Computed values

rev-vdW-DF2//r2SCAN+rVV10 gives the reaction Mo(CO)6 → Mo(CO)5* + CO* at a full inhibitor layer of butanal (bound by butanal → C4H7O* + ½ H2; 4.0 per nm²) on clean W(110) surface (supercell area of 1.48 nm²) (remark: not checked against measurements; from a constrained structure, not a true saddle; the inhibitors move aside, over an unknown barrier) an energy of the transition state with respect to the separated reactants of 1.12 eV, a surface reaction barrier starting from the adsorbed state of 1.38 eV and a ΔETS = ETS(with inhibitor) − ETS(without inhibitor), best site on each surface of 5.96 eV.

rev-vdW-DF2//r2SCAN+rVV10 predicts that the reaction Hf(NMe2)4 → C8H23HfN4* + H* (by C-H scission; Hf(NMe2)4 = tetrakis(dimethylamido)hafnium) at a full inhibitor layer of trichloro(propyl)silane (bound by Si(nPr)Cl3 → SiC3H7Cl* + 2 Cl*; 1.3 per nm²), less one molecule per cell, on clean Ru(0001) surface (supercell area of 1.57 nm²) (remark: not checked against measurements; the inhibitors move aside, over an unknown barrier) has an energy of the transition state with respect to the separated reactants of -2.79 eV, a surface reaction barrier starting from the adsorbed state of 0.45 eV, a ΔETS = ETS(with inhibitor) − ETS(without inhibitor), best site on each surface of 0.04 eV and an E(adsorbed products) − E(separated reactants) of -3.65 eV.

r2SCAN+rVV10 gives the reaction O-[C4H12NSi]* + WF6 → O-WF5* + [C4H12NSi]F at a full inhibitor layer of bis(dimethylamino)dimethylsilane (bound by SiMe2(NMe2)2 + H* → SiC4H12N* + C2H7N; 1.8 per nm²), less one molecule per cell, on a-Al2O3 with a surface OH coverage of 7.2 per nm² (supercell area of 1.11 nm²) (remark: not checked against measurements; an unconfirmed saddle; one patch of a glass that a learned potential made; other bonds change too; the slab has a lower form) an energy of the transition state with respect to the separated reactants of -0.40 eV and a surface reaction barrier starting from the adsorbed state of 0.69 eV.

optB88-vdW//r2SCAN+rVV10 predicts that the reaction O-H* + HfI4 → O-HfI3* + HI at a full inhibitor layer of butylphosphonic acid (bound by BuPO3H2 + OH* → PC4H10O3* + H2O; 3.3 per nm²) on amorphous HfO2 with 6.7 OH per nm² (1.19 nm² cell) (remark: not checked against measurements; from a constrained structure, not a true saddle; one patch of a glass that a learned potential made; the true top may be higher) has an energy of the transition state with respect to the separated reactants of 0.60 eV, a surface reaction barrier starting from the adsorbed state of 1.40 eV and a ΔETS = ETS(with inhibitor) − ETS(without inhibitor), best site on each surface of 2.58 eV.

HSE06-D3(BJ)//r2SCAN+rVV10 gives the reaction N-H* + Ru(EtCp)2 → N-Ru(EtCp)* + EtCpH (Ru(EtCp)2 = bis(ethylcyclopentadienyl)ruthenium) at a full inhibitor layer of butylamine (bound by BuNH2 → C4H11N*; 1.7 per nm²), less one molecule per cell, on amorphous Si3N4 with 4.3 NH2 and 4.3 NH per nm² (1.16 nm² cell) (remark: not checked against measurements; an unconfirmed saddle; its edge-sharing tetrahedra may be unusually reactive; one patch of a glass that a learned potential made; the slab has a lower form) an energy of the transition state with respect to the separated reactants of 1.75 eV, a surface reaction barrier starting from the adsorbed state of 2.87 eV and a ΔETS = ETS(with inhibitor) − ETS(without inhibitor), best site on each surface of 0.07 eV.

r2SCAN+rVV10 predicts that the reaction O-H* + Ru(cymene)(chd) → O-Ru(chd)(cymene·H)* (Ru(cymene)(chd) = (1,3-cyclohexadiene)(p-cymene)ruthenium) at a full inhibitor layer of (dimethylamino)trimethylsilane (bound by SiMe3(NMe2) + H* → SiC3H9* + C2H7N; 2.8 per nm²), less one molecule per cell, on a-SiO2 with a surface OH coverage of 4.1 per nm² (supercell area of 1.45 nm²) (remark: not checked against measurements; one patch of a glass that a learned potential made; the slab has a lower form) has an energy of the transition state with respect to the separated reactants of 1.47 eV, a surface reaction barrier starting from the adsorbed state of 2.37 eV, a ΔETS = ETS(with inhibitor) − ETS(without inhibitor), best site on each surface of 1.18 eV and an E(adsorbed products) − E(separated reactants) of 0.34 eV.

rev-vdW-DF2//r2SCAN+rVV10 gives the reaction [C6H5N]H* + GaCl3 → [C6H5N]GaCl2* + HCl at a full inhibitor layer of aniline (bound by aniline → C6H6N* + ½ H2; 2.6 per nm²) on clean Mo(110) surface (supercell area of 1.54 nm²) (remark: not checked against measurements; from a constrained structure, not a true saddle; the true top may be higher) an energy of the transition state with respect to the separated reactants of 0.64 eV and a surface reaction barrier starting from the adsorbed state of 1.98 eV.

HSE06-D3(BJ)//r2SCAN+rVV10 gives the reaction HfCpCl3 → Hf(C5H5)Cl2* + Cl* (HfCpCl3 = trichloro(cyclopentadienyl)hafnium) on hydroxylated monoclinic ZrO2(-111), with 4.5 bridging OH per nm² (1.33 nm² cell) (remark: r2SCAN+rVV10 missed its lab check on barriers) an energy of the transition state with respect to the separated reactants of -2.50 eV.

r2SCAN+rVV10 gives the reaction Ru(EtCp)2 → C14H17Ru* + H* (by C-H scission, with the H going to the surface's N; Ru(EtCp)2 = bis(ethylcyclopentadienyl)ruthenium) on bare TiN(100) (1.16 nm² cell) (remark: this method missed its lab check on barriers; crowded by its periodic images) an energy of the transition state with respect to the separated reactants of -0.11 eV.

ωB97M-V//r2SCAN+rVV10 with a CCSD(T) cluster correction gives the reaction Si-H* + SiHCl3 → Si-Cl* + SiH2Cl2 on H/Si(110) (1 H on each first-layer Si) (supercell area of 1.25 nm²) (remark: r2SCAN+rVV10 missed its lab check on barriers) an energy of the transition state with respect to the separated reactants of 1.82 eV.

PBE0-D3(BJ) on r2SCAN+rVV10 geometries predicts that the reaction Si-N + HCl → Si-Cl + H-N of one molecule with one Si-N bond in amorphous SiOCN (hydrogen content 11 at.%, cell composition Si40O40N18C10H14) (one representative 1.81 Å bond, attacked Si coordinated by 2 O and 2 N, leaving N by 3 Si at 106° and 127° to that bond) (remark: barely checked against measurements; the glass is a bond-switching model; probably about 0.2 eV too low, to judge by coupled cluster on molecules) has a transition-state energy relative to the gas-phase molecule and pristine glass of 1.41 eV and an E_act with respect to the molecule's most favorable state next to the bond of 1.48 eV.

rev-vdW-DF2 on r2SCAN+rVV10 geometries gives the reaction Al-O + NH3 → Al-NH2 + H-O of one molecule with one Al-O bond in amorphous Zr2Al2O7 (at one 1.85 Å bond picked for a low transition state, with the attacked Al bonded to 5 O, and the leaving O to 1 Al and 3 Zr at angles of 91°, 101° and 110° to the bond) (remark: barely checked against measurements; a learned potential made the glass; other bonds change too; probably about 0.2 eV too low, to judge by coupled cluster on molecules; the search is unsure in glasses with a metal; the attacked bond doesn't fully break) a transition-state energy relative to the gas-phase molecule and pristine glass of 1.23 eV and an E_act with respect to the molecule's most favorable state next to the bond of 1.35 eV.

RPBE//r2SCAN+rVV10 gives the reaction Mo(C6H6)2 → C12H11Mo* + H* (by C-H scission) on clean Pt(111) surface (supercell area of 1.07 nm²) (remark: r2SCAN+rVV10 missed its lab check on barriers; crowded by its periodic images; its electronic state is in doubt) an energy of the transition state with respect to the separated reactants of 1.39 eV.

HSE06-D3(BJ)//r2SCAN+rVV10 predicts that the reaction [C4H9S]* + Ru(EtCp)2 → EtCp* + [C4H9S]Ru(EtCp) (Ru(EtCp)2 = bis(ethylcyclopentadienyl)ruthenium) at a full inhibitor layer of butanethiol (bound by BuSH + OH* → C4H9S* + H2O; 5.7 per nm²) on native cobalt oxide, modelled as wurtzite CoO(0001) with 5.7 bridging OH/nm² (supercell area of 1.40 nm²) (remark: not checked against measurements; a structure isn't fully relaxed; from a constrained structure, not a true saddle) has an energy of the transition state with respect to the separated reactants of 9.58 eV and a surface reaction barrier starting from the adsorbed state of 10.05 eV.

r2SCAN+rVV10 gives the reaction MoCl5 → MoCl4* + Cl* at a full inhibitor layer of acetic acid (bound by AcOH + OH* → C2H3O2* + H2O; 3.9 per nm²), less one molecule per cell, on a-Ta2O5 with a surface OH coverage of 4.7 per nm² (supercell area of 1.27 nm²) (remark: not checked against measurements; one patch of a glass that a learned potential made; the slab has a lower form) an energy of the transition state with respect to the separated reactants of -0.77 eV and a surface reaction barrier starting from the adsorbed state of 0.95 eV.

r2SCAN+rVV10 gives the reaction Si-N + H2 → Si-H + H-N of one molecule with one Si-N bond in amorphous hydrogenated silicon carbonitride (a-SiCN:H) containing 39 at.% hydrogen (Si36N22C28H54 model) (attack on Si with 2 N and 2 C neighbours at one 1.75 Å bond selected for a low-lying transition state, the departing N having 1 H and 2 Si neighbours at 108° and 115° to the bond) (remark: barely checked against measurements; the glass is a bond-switching model; probably about 0.2 eV too low, to judge by coupled cluster on molecules; the highest of 2 saddles; the attacked bond doesn't fully break) a transition-state energy relative to the gas-phase molecule and pristine glass of 1.57 eV and an E_act with respect to the molecule's most favorable state next to the bond of 1.68 eV.

optB88-vdW//r2SCAN+rVV10 gives the reaction Hf(NEtMe)4 → Hf(NEtMe)3* + NEtMe* (Hf(NEtMe)4 = tetrakis(ethylmethylamido)hafnium) at a full inhibitor layer of pyridine (bound by pyridine → C5H4N* + ½ H2; 4.7 per nm²), less one molecule per cell, on bare Cu(111) (1.48 nm² cell) (remark: not checked against measurements; from a constrained structure, not a true saddle) an energy of the transition state with respect to the separated reactants of 1.79 eV, a surface reaction barrier starting from the adsorbed state of 3.10 eV and a ΔETS = ETS(with inhibitor) − ETS(without inhibitor), best site on each surface of 2.89 eV.

HSE06-D3(BJ)//r2SCAN+rVV10 gives the reaction O-H* + HfCl4 → O-HfCl3* + HCl at a full inhibitor layer of pyridine (bound by pyridine + H* → C5H6N*; 1.4 per nm²), less one molecule per cell, on amorphous TiO2 with 4.1 OH per nm² (1.46 nm² cell) (remark: not checked against measurements; one patch of a glass that a learned potential made) an energy of the transition state with respect to the separated reactants of -1.21 eV, a surface reaction barrier starting from the adsorbed state of 1.46 eV, a ΔETS = ETS(with inhibitor) − ETS(without inhibitor), best site on each surface of 0.46 eV, an E(adsorbed products) − E(separated reactants) of -1.45 eV and a ΔE_rxn (separated reactants → separated products) of -1.02 eV.

r2SCAN+rVV10 gives the reaction [C4H9S]* + MoCl5 → Cl* + [C4H9S]MoCl4 at a full inhibitor layer of butanethiol (bound by BuSH + OH* → C4H9S* + H2O; 5.6 per nm²), less one molecule per cell, on Cu2O(100) with 5.6 bridging OH per nm² (a model of copper's native oxide) (1.43 nm² cell) (remark: not checked against measurements; from a constrained structure, not a true saddle; the products lie above the transition state) an energy of the transition state with respect to the separated reactants of -0.54 eV.

r2SCAN+rVV10 predicts that the reaction Si-OH + HF → Si-F + H2O of one molecule with one Si-OH bond in Si36O75H6 model of amorphous SiO2 with a 1:6 OH-to-Si ratio (for a single site chosen for its low-energy transition state, bond length 1.62 Å, the Si under attack bound to 4 O and the departing O to 1 H and 1 Si at 122° to that bond) (remark: barely checked against measurements; the glass is a bond-switching model; probably about 0.2 eV too low, to judge by coupled cluster on molecules; the highest of 2 saddles; counted from a lower form of the glass) has a transition-state energy relative to the gas-phase molecule and pristine glass of 0.36 eV.

HSE06-D3(BJ)//r2SCAN+rVV10 gives the reaction NH3(g) → NH2* + H* (dissociative adsorption; NH2 goes to the Ga atom and H to the N atom) at two bonded surface atoms (bare Ga and bare N) on clean (10-10) face of GaN in which one indium atom occupies the nearest like surface site sharing no bond with the reaction site (surface supercell of 1.32 nm²) (remark: r2SCAN+rVV10 missed its lab check on barriers) an ETS − E(separated reactants) of -0.75 eV and a reverse barrier of 1.84 eV.

r2SCAN on r2SCAN+rVV10 geometries gives the reaction Si-O + HBr → Si-Br + H-O of one molecule with one Si-O bond in organosilicate glass (SiCOH) with CH2 as a quarter of its bridges (modelled as Si32C16O48H32) (at one 1.64 Å bond picked for a low transition state, with the attacked Si bonded to 3 O and 1 C, and the leaving O to 2 Si at an angle of 135° to the bond) (remark: barely checked against measurements; the glass is a bond-switching model; probably about 0.2 eV too low, to judge by coupled cluster on molecules) a transition-state energy relative to the gas-phase molecule and pristine glass of 1.24 eV and an E_act with respect to the molecule's most favorable state next to the bond of 1.07 eV.

r2SCAN+rVV10 predicts that the reaction PH3(g) → PH2* + H* (dissociative adsorption) at neighbouring atoms of two dimers in one row (bare Ge and bare Ge) on clean Si(001) 2×1 (surface supercell of 2.36 nm²) (remark: this method missed its lab check on barriers; a higher saddle may lie on the way; the path was followed in a higher electronic state) has an ETS − E(separated reactants) of -0.24 eV and a reverse barrier of 1.27 eV.